First-principles data

With DFT (r2SCAN), we obtain for the (010) surface of WSr3O6 [P2_1/c] (O termination above O and SrO, from the bulk band edges) a VBM depth below vacuum of 6.05 eV. With hybrid DFT (HSE06), we obtain for the (112) surface of Zr3TiO8 [I-42m] (ending in 2 O over O, from the bulk band edges) a VBM depth below vacuum of 8.26 eV. With DFT (r2SCAN), we obtain for the (11-1) surface of alpha-Bi2O3 [P2_1/c] (O termination above Bi, Bi, O and BiO2, from the bulk band edges) a VBM depth below vacuum of 5.20 eV. With hybrid DFT (HSE06), we obtain for the (001) surface of AlPt2Ti2Sb [I-42d] (Ti2AlSb termination above 2 Pt, from the bulk band edges) a VBM depth below vacuum of 4.71 eV. Calculations on the (111) surface of Co3S4 [Fd-3m] (a half-occupied layer of Co termination above S, from the bulk band edges) with hybrid DFT (HSE06) yield a VBM depth below vacuum of 6.81 eV. With hybrid DFT (HSE06), we obtain for the (0001) surface of Mo3Se4S2 [P3m1] (Se termination above Mo, Se, Se, Mo, Se and S, from the bulk band edges) a VBM depth below vacuum of 5.49 eV. Calculations on the (1-11) surface of MoBi14O24 [P1] (BiO termination above Bi2O3, from the bulk band edges) with DFT (r2SCAN) yield a VBM depth below vacuum of 5.44 eV. Calculations on the (110) surface of stannite-type SnMnCu2Se4 (Cu2Se2 termination above MnSnSe2, from the bulk band edges) with DFT (r2SCAN) yield a VBM depth below vacuum of 5.48 eV. With DFT (r2SCAN), we obtain for the (01-11) surface of WSc2Ba3O9 [P-3m1] (O termination above Ba3O, from the bulk band edges) a VBM depth below vacuum of 3.82 eV. Calculations on the (010) surface of InCo4BaO7 [P1] (Co termination above O and BaCoInO, from the bulk band edges) with r2SCAN+U yield a VBM depth below vacuum of 4.10 eV. With hybrid DFT (HSE06), we obtain for the (110) surface of MoY3O7 [C222_1] (a half-occupied layer of O termination above 3 O, Y2Mo2, 3 O, 2 O and 2 O, from the bulk band edges) a VBM depth below vacuum of 5.49 eV. Calculations on the (331) surface of HgF2 [Fm-3m] (ending in F over Hg, from the bulk band edges) with hybrid DFT (HSE06) yield a VBM depth below vacuum of 8.84 eV. With DFT (r2SCAN), we obtain for the (20-1) surface of CrInO4F [C2/m] (O termination above F, from the bulk band edges) a VBM depth below vacuum of 8.44 eV. With DFT (r2SCAN), we obtain for the (110) surface of chalcopyrite ZnSiAs2 [I-42d] (ending in ZnSiAs2 over ZnSiAs2, from the bulk band edges) a VBM depth below vacuum of 5.19 eV. Calculations on the (001) surface of Ba4TeSe2S [Imma] (Ba2SeS termination above Ba2TeSe, from the bulk band edges) with hybrid DFT (HSE06) yield a VBM depth below vacuum of 4.43 eV. Calculations on the (02-21) surface of RhSr4O6 [R-3c] (O termination above O, Sr2O (out of Sr2O2) and O, from the bulk band edges) with DFT (r2SCAN) yield a VBM depth below vacuum of 3.88 eV. Calculations on the (112) surface of WCuBa2O6 [I4/mmm] (a half-occupied layer of O termination above O and Ba2CuWO2, from the bulk band edges) with hybrid DFT (HSE06) yield a VBM depth below vacuum of 7.05 eV. With r2SCAN+U+rVV10, we obtain for the (-111) surface of TiCrIn2F8 [P-1] (F termination above F and F, from the bulk band edges) a VBM depth below vacuum of 5.38 eV. Calculations on the (001) surface of NbCrO4 [C2/m] (2 O termination above Cr, from the bulk band edges) with hybrid DFT (HSE06) yield a VBM depth below vacuum of 6.93 eV. Calculations on the (210) surface of cubic CdRbF3 [Pm-3m] (a half-occupied layer of RbF termination above CdF2, from the bulk band edges) with hybrid DFT (HSE06) yield a VBM depth below vacuum of 7.25 eV. With DFT (r2SCAN), we obtain for the (310) surface of κ-AlF3 (AlF3 termination above 2 F, from the bulk band edges) a VBM depth below vacuum of 10.67 eV. Calculations on the (100) surface of U2Rb2O7 [P2_1/c] (Rb termination above O, from the bulk band edges) with hybrid DFT (HSE06) yield a VBM depth below vacuum of 4.04 eV. Calculations on the (110) surface of alpha-NbO2 [I4_1/a] (O termination above O and Nb, from the bulk band edges) with DFT (r2SCAN) yield a VBM depth below vacuum of 5.17 eV. With hybrid DFT (HSE06), we obtain for the (011) surface of K2OsCOBr5 [Pnma] (ending in O over KBr, from the bulk band edges) a VBM depth below vacuum of 6.61 eV. Calculations on the (10-1) surface of NbSr2N3 [C2/c] (SrNb termination above N, from the bulk band edges) with DFT (r2SCAN) yield a VBM depth below vacuum of 2.90 eV. Calculations on the (102) surface of Cd3MgTe4 [I-42m] (Cd3MgTe4 termination above Cd3MgTe4, from the bulk band edges) with r2SCAN+rVV10 yield a VBM depth below vacuum of 5.71 eV. With hybrid DFT (HSE06), we obtain for the (011) surface of Sr2SiS4 [P21/m] (ending in SrS over S, from the bulk band edges) a VBM depth below vacuum of 5.76 eV. Calculations on the (100) surface of CdZn7Se8 [F-43m] (ending in half a plane of Zn over 4 Se, from the bulk band edges) with DFT (r2SCAN) yield a VBM depth below vacuum of 5.61 eV. Calculations on the (10-1) surface of Bi3ScSe6 [P21/m] (ending in Bi (out of BiSe) over Se (out of BiSe) and Se, from the bulk band edges) with r2SCAN+rVV10 yield a VBM depth below vacuum of 4.59 eV. Calculations on the (-112) surface of BaC2O4 [P-1] (ending in 2 O (out of BaO2) over Ba (out of BaO2) and O, from the bulk band edges) with hybrid DFT (HSE06) yield a VBM depth below vacuum of 7.74 eV. With hybrid DFT (HSE06), we obtain for the (10-10) surface of Ta2MgSr3O9 [P-3m1] (a half-occupied layer of SrMgO termination above 2 O, from the bulk band edges) a VBM depth below vacuum of 5.83 eV. Calculations on the (112) surface of Pd2OCl2 [I4_1/amd] (Cl termination above a half-occupied layer of Pd and PdO, from the bulk band edges) with DFT (r2SCAN) yield a VBM depth below vacuum of 5.98 eV.